{"formula": "amorphous In-Ga oxide (In:Ga = 1:2)", "case": "Ga atom (bonded to 4 O and 1 H; to 4 O without the defect; 1.79 Å from the defect) at an O vacancy holding one H (charge +1; as H on metal; the missing O was bonded to 1 In and 3 Ga; nearest metals Ga at 1.9 Å, Ga at 1.9 Å, Ga at 2.4 Å, In at 2.7 Å and Ga at 3.2 Å)", "xc": "LAK on r2SCAN geometries", "remark": "such values missed their lab check; a learned potential made the glass", "quadrupole coupling C_Q of ⁷¹Ga [MHz]": 13.0}
{"formula": "the reactant complex of the gas-phase protolysis InF3 + CH3CH(CH3)OH → In(CH3CH(CH3)O)F2 + HF", "case": "singlet", "xc": "ωB97X-D3(BJ)", "In-F distance (bond that the reaction breaks) [Å]": 1.95, "In-F Mayer bond order (bond that the reaction breaks)": 0.82, "H-O distance (bond that the reaction breaks) [Å]": 0.97, "H-O Mayer bond order (bond that the reaction breaks)": 0.94, "In-O distance (bond that the reaction forms) [Å]": 2.20, "In-O Mayer bond order (bond that the reaction forms)": 0.35}
{"formula": "C segregated to the coincidence interface between Ru(0001) and O-terminated alpha-quartz SiO2(0001)", "case": "solute coverage 1 atom per 0.82 nm², 13:4 coincidence cell, 13.9° rotation, SiO2 strained -0.9% and -0.9%", "xc": "RPBE", "remark": "the same calculation in r2SCAN missed its lab check; an idealized interface, with no sites tried inside the SiO2; the fracture surfaces are metastable; the bare oxygen-rich face may have a lower form", "Rice-Wang change in the work of separation per solute atom (negative if embrittling) (solute on the Ru fracture surface) [eV]": -0.28}
{"formula": "sinoite (Si2N2O)", "case": "Sb substitutional on Si, net magnetization 1 μB (q = 0), 0 μB (q = -1)", "xc": "HSE", "transition level above valence band (0/-1) [eV]": 3.28, "transition level below conduction band (0/-1) [eV]": 3.32}
{"formula": "nickel interstitial in amorphous La2Si2O7", "case": "in charge state 0, mean value across supercells", "xc": "r2SCAN+rVV10 on r2SCAN geometries", "remark": "not checked against measurements; a learned potential made the glass", "barrier to migrate 10 Å from its lowest site [eV]": 1.84}
{"formula": "a-InGaZnO (In:Ga:Zn = 1:1:4)", "case": "O atom (of a hydroxyl; neighbours Ga at 1.92 Å (which has 5 O), Zn at 2.00 Å (4 O), In at 2.35 Å (6 O); H at 1.008 Å; 1.01 Å from the defect) at interstitial H (charge +1; as a hydroxyl; nearest metals Zn at 2.4 Å, Ga at 2.4 Å, Zn at 2.6 Å, In at 2.7 Å and Ga at 2.8 Å)", "xc": "r²SCAN", "remark": "such values missed their lab check; a learned potential made the glass; includes a lasting rearrangement of the glass; the sign means little, as η is near 1", "quadrupole coupling C_Q of ¹⁷O [MHz]": -4.00, "field-gradient asymmetry η": 0.96}
{"formula": "O/W(110) at a coverage of 4.7 atoms/nm²", "case": "recoil ejection of WO from the surface, WO incl. shared ligands, outward surface-normal kick, 10 W-W, 1 W-O, 2 O-W surface bonds, W 1.15 Å below the top atom, 0.85 nm² cell, 0 K", "xc": "r²SCAN", "mean Bader charge of the O bonded to it (before the kick) [e]": -1.06, "mean Bader charge of the W bonded to it (before the kick) [e]": 0.21}
{"formula": "gaseous La(NH2)(NMe2)2", "case": "name: amidobis(dimethylamido)lanthanum", "xc": "ωB97M-V//ωB97X-D3(BJ)", "N 2p share of the orbital emptied by vertical ionization [%]": 73, "H 1s share of the orbital emptied by vertical ionization [%]": 18, "La 5d share of the orbital emptied by vertical ionization [%]": 4, "root-mean-square radius of the orbital emptied by vertical ionization [Å]": 1.9}
{"formula": "amorphous In-Ga-Zn oxide (In:Ga:Zn = 1:2:1)", "case": "O atom (bonded to 3 Ga at 1.89 to 1.92 Å), defect-free, quenched sample 5", "xc": "r²SCAN", "remark": "such values missed their lab check; a learned potential made the glass", "quadrupole coupling C_Q of ¹⁷O [MHz]": 5.78, "field-gradient asymmetry η": 0.62}
{"formula": "a-InGaZnO (In:Ga:Zn = 5:1:3)", "case": "Zn atom (bonded to 4 O; 3.96 Å from the defect) at an O vacancy with one H 2.5 Å away (charge -1; as H on metal; the missing O was bonded to 2 In, 1 Ga and 1 Zn; the metals nearest to the vacant site are In at 1.8 Å, In at 1.9 Å, In at 2.7 Å, In at 3.3 Å and Ga at 3.6 Å)", "xc": "HSE06 on r2SCAN geometries", "remark": "such values missed their lab check; a learned potential made the glass; it may ionize in a larger cell; metals trap two of the electrons, and in HSE06 such forms are almost never as stable as charge +1", "quadrupole coupling C_Q of ⁶⁷Zn [MHz]": 13.4}
{"formula": "amorphous In-Ga oxide (In:Ga = 1:5)", "case": "O atom (bonded to 1 In and 2 Ga; 3.91 Å from the defect) at interstitial H (charge -1; as H on metal; nearest metals Ga at 1.5 Å, In at 2.3 Å, Ga at 2.3 Å, Ga at 3.5 Å and Ga at 3.5 Å)", "xc": "r²SCAN", "remark": "not checked against measurements; a learned potential made the glass; usually not the lowest form at this charge; includes a lasting rearrangement of the glass; without the cell's charged background, about 0.2 eV higher per unit of positive charge; with the core hole its sign may differ", "initial-state O 1s binding-energy shift (relative to its element's mean in the defect-free film) [eV]": -0.25, "initial-state O 1s binding-energy shift (relative to the same atom without the defect) [eV]": -0.56}
{"formula": "GaAlAs2 (P-4m2) with Mg on 3.12% of the Ga sites (3.4×10²⁰ cm⁻³)", "case": "ordered alloy, periodic array of neutral dopants, at the undoped r2SCAN lattice, no spin-orbit coupling", "xc": "TASK on r2SCAN geometries", "remark": "not checked against measurements", "shift of the valence band edge on doping (aligned at the host's cores) [eV]": 0.042, "spectral weight kept by the valence band edge [%]": 96, "share of the valence band edge on Mg [%]": 0.3, "shift of the conduction band edge on doping (aligned at the host's cores) [eV]": 0.053, "spectral weight kept by the conduction band edge [%]": 94, "share of the conduction band edge on Mg [%]": 0.1}
{"formula": "(CH3)2NNH2* dissociation into CH3N(CH2)NH2* + H* on the Mo(110) surface at an acac coverage of 2.3 nm⁻²", "case": "1.75 nm² cell, acac: acetylacetonate", "xc": "harmonic transition-state theory on rev-vdW-DF2", "remark": "this method missed its lab check on clean surfaces' barriers; the layer has a lower arrangement that the search missed; may be too fast, as any rise to the separated fragments isn't counted", "log10 of the forward rate constant in s⁻¹ (200 °C)": 9.2, "log10 of the forward rate constant in s⁻¹ (300 °C)": 9.9, "log10 of the forward rate constant in s⁻¹ (400 °C)": 10.3}
{"formula": "hydrogen interstitial (H_i) in amorphous Sn-Zn oxide with Sn:Zn = 2:1", "xc": "DD-PBE0", "remark": "a learned potential made the glass; not checked against measurements; leaves out levels buried in the valence band; some of its traps are shallow in r2SCAN, and may ionise in a larger cell", "standard deviation over sites of the filled Kohn-Sham defect level (charge -1, as a hydroxyl beside two trapped electrons) [eV]": 0.65}
{"formula": "intermediate of the gas-phase reaction Mo(N(CH3)2)4 + Si(NH2)4 → Mo(N(CH3)2)3(NH2) + Si(NH2)3(N(CH3)2)", "case": "singlet, with both the old and the new bonds; second reactant: a molecular model of an amino group; surface modeled: silicon nitride", "xc": "PW6B95-D3(BJ)//ωB97X-D3(BJ)", "remark": "not checked against measurements; spin-contaminated", "enthalpy at 298 K relative to the separated reactants [kJ/mol]": -9.6}
{"formula": "Ga2O3 (bulk)", "sg": "C2/m", "case": "etch reaction 1/2 Ga2O3(s) + 3 HCl(g) + 2 NMe3(g) → GaCl3(NMe3)2(g) + 1.5 H2O(g)", "xc": "RPBE//r2SCAN+rVV10", "remark": "only r2SCAN+rVV10 has a lab check's verdict", "overall reaction energy per atom removed [eV]": -2.02}